Computed values

compound; space group; system; functional; remark; result; experiment
RhCsSeS; #160; -; DFT-PBEsol; -; volume per atom 23 Å³/atom; -
Ge7SSe2Te4; Cm; Bi substituting for Te (site 2 of 4), 1 in 12; DFT-r2SCAN; -; "lattice constant a 7.934 Å; cell parameter along the b axis 4.024 Å; length of lattice vector c 23.29 Å; average bond length at the dopant site (6 nearest neighbors) 3.019 Å; change in cell volume per atom 1.421 %"; -
Y5AsSb4; #139; -; DFT-PBEsol; -; bulk modulus B 68 GPa; -
W2B2C; Imm2; -; PET-MAD-S 1.6 (machine-learned potential); -; volume per atom 10 Å³/atom; -
(001)-oriented Ni8Sb surface; #139; 3.6-Å-thick slab; DFT-HSE06; doubtful: the cells may be in different spin or electronic states, so their differences needn't come from the stated change; E_vac − EF 4.4 eV; -
PdRh2S4; I41/amd; neutral S-on-Rh antisite, 28-atom cell; DFT-PBEsol; -; N(E) within ~0.4 eV of EF 0.479 states/eV per atom; -
BiGaPt2Zr2; #122; -; DFT-r2SCAN; -; formation energy per atom -1.0 eV per atom; -
(11-20)-oriented HfMgAs2 surface; #166; 11.4-Å-thick slab; r2SCAN+D3(BJ); -; ionization potential (IP) 4.4 eV; -
(110)-oriented Cu2RhMg3 surface; #123; 6.6-Å-thick slab; DFT-r2SCAN; -; γ_surf 1.3 J m-2; -
Al2O3; Pbcn; Hg substituting for Al, 1 in 16; DFT (LDA); -; "calculated largest gap near EF 3.624 eV; calculated energy of the lowest unoccupied state relative to the highest occupied state 0.218 eV"; undoped Al2O3 (α (corundum), R-3c): band gap 9.0 eV (approximate value)
cubic strontium titanium trioxide; -; zirconium substitutional on strontium (Zr_{Sr}), doped with 25% zirconium; DFT-HSE06; doubtful: the cells may differ in a second way, such as a distortion that only some of them made, so their differences needn't come from the stated change; "calculated largest gap near EF 2.859 eV; calculated energy of the lowest unoccupied state relative to the highest occupied state 0.304 eV; net spin magnetisation per cell 2 μ_B; highest spin magnetic moment among all atomic sites 0.605 μ_B"; undoped SrTiO3 (perovskite, Pm-3m): band gap 3.27 eV
Pb6S5Te; P2/m; (110) surface, 11.0 Å film; MACE-MPA-0 (machine-learned potential); -; γ_surf 0.2 J m-2; -